Simulation summary

BeGePAs in Cc, C substituting for P, 1 in 8
functional: MS0
calculated maximum gap around the Fermi energy: 1.142 eV
calculated E_gap (HOMO-LUMO): 0.000 eV

alpha-NiMoO4 in C2/m, Pt_Ni center (site 2 of 2), substituted fraction x = 1/4
functional: LDA
remark: doubtful
calculated maximum gap around the Fermi energy: 0.254 eV
expt.: undoped NiMoO4 (C2/m): band gap 2.0 eV

monoclinic Rb2AcLaS4 in P2/m, I_S center (next to 2 Ac, 1 La and 3 Rb), substituted fraction x = 1/16
functional: HSE06
calculated maximum gap around the Fermi energy: 3.478 eV
calculated E_gap (HOMO-LUMO): 0.000 eV

tetragonal K2ZnF4 in I4/mmm
functional: r2SCANh
calculated maximum gap around the Fermi energy: 6.275 eV
calculated E_gap (HOMO-LUMO): 6.275 eV

monoclinic RbIn5S8 in C2/m, As_S center (site 2 of 4), doped with 6.25% arsenic
functional: HSE06
calculated maximum gap around the Fermi energy: 1.473 eV
calculated E_gap (HOMO-LUMO): 0.000 eV

rocksalt SnSe, B_Sn center, substituted fraction x = 1/16
functional: r2SCAN
calculated maximum gap around the Fermi energy: 0.305 eV
calculated E_gap (HOMO-LUMO): 0.000 eV
expt.: undoped SnSe (Pnma): band gap 0.9 eV (indirect)

monoclinic Ta3NbO10 in Cm, N_O center (site 8 of 8), doped with 5% nitrogen
functional: TASK
calculated maximum gap around the Fermi energy: 1.772 eV
calculated E_gap (HOMO-LUMO): 1.772 eV

tetragonal BeAl2SiN4 in I-42m, Sn_Al center, substituted fraction x = 1/16
functional: HSE06
calculated maximum gap around the Fermi energy: 4.585 eV
calculated E_gap (HOMO-LUMO): 0.000 eV

YSc5InN7 in Cm, neutral N vacancy (site 7 of 7), 28-atom cell
functional: LDA
calculated maximum gap around the Fermi energy: 1.022 eV
calculated E_gap (HOMO-LUMO): 0.000 eV

15R-SiC in R3m
functional: r2SCAN
calculated maximum gap around the Fermi energy: 2.325 eV
calculated E_gap (HOMO-LUMO): 2.325 eV
expt.: band gap 3.0 eV (15R, indirect)

8H-ZnS, Mo_Zn center (site 2 of 4), substituted fraction x = 1/24
functional: PBEsol
calculated maximum gap around the Fermi energy: 1.453 eV
calculated E_gap (HOMO-LUMO): 0.185 eV
expt.: undoped ZnS (8H, P63mc): band gap 3.83 eV

YSc4AlN6 in Pm, Hf substituting for Sc (site 4 of 4), 1 in 16
functional: HSE06
remark: doubtful: the cells may differ in a second way, such as a distortion that only some of them made, so their differences needn't come from the stated change
calculated maximum gap around the Fermi energy: 1.181 eV

SbBO3, P substituting for Sb in a sheet, 1 in 6
functional: r2SCAN+D3(BJ)
calculated maximum gap around the Fermi energy: 3.826 eV
calculated E_gap (HOMO-LUMO): 3.826 eV

ScOF in P41212
functional: HSE06
calculated maximum gap around the Fermi energy: 6.181 eV
calculated E_gap (HOMO-LUMO): 6.181 eV

rhombohedral Be2Zn3S3Se2 in R3m, V_Se⁰ center (next to 4 Zn), 70 atoms per supercell
functional: DD-RSH-CAM
calculated maximum gap around the Fermi energy: 4.026 eV
calculated E_gap (HOMO-LUMO): 4.026 eV

Si2S3Se in Cm, Cl substituting for S (site 2 of 3), 1 in 24
functional: GW (G0W0 from r2SCAN)
calculated maximum gap around the Fermi energy: 2.719 eV
calculated E_gap (HOMO-LUMO): 1.649 eV